| compound | system | method | remark | quadrupole coupling C_Q of ¹⁷O [MHz] |
|---|---|---|---|---|
| a-InGaZnO<sub>4</sub> cooled at a rate of 270 × 10¹² K/s | O atom (bonded to 3 In and 2 Ga; to 3 In and 1 Ga without the defect; 2.82 Å from the defect) at an O vacancy (charge +2; the missing O was bonded to 3 In and 1 Ga; nearest metals In at 2.2 Å, In at 2.3 Å, Ga at 2.3 Å, In at 2.7 Å and In at 3.4 Å) | HSE06 on r2SCAN geometries | such values missed their lab check; a learned potential made the glass; the structure isn't a minimum in HSE06 | 3.16 |